Computed values

C2N4O4S3 in C2/c, -1% biaxial strain in the (001) plane by TM -> calculated smallest direct gap 1.957 eV
CaBeAsH in P3m1, No. 156, in the CaBePH lattice by HSEsol -> calculated smallest direct gap 2.862 eV, hole mass (harmonic mean over directions) 0.385 m_e
In3Ga2AlP6 in Pm, No. 6, pressurized to 6 GPa by HSE06@PBE -> calculated smallest direct gap 2.004 eV
kyanite (Al2SiO5), +2% (001) biaxial strain by rMGGAC (remark: doubtful: a label or description may not fit the structure that was computed) -> calculated smallest direct gap 6.818 eV [observed: unstrained Al2SiO5 (kyanite, P-1): band gap = 9.4 eV (300 K, normal-incidence specular reflectance)]
BaPdS2 in Cmcm, No. 63, -3% biaxial (001) strain at constant perpendicular cell length by HSE06 -> calculated smallest direct gap 1.519 eV, energy relative to the unstrained cell 19.05 meV/atom, mean in-plane stress, positive in tension -4.212 GPa
In2Ga2Te3S3 in Cm by HSE06+D3(BJ) -> calculated smallest direct gap 0.976 eV
Sn2STe in Amm2, No. 38 by B3LYP -> calculated smallest direct gap 1.252 eV
In3GaSe3S in Cm, No. 8, -2% (100) biaxial strain by LDA -> calculated smallest direct gap 0.952 eV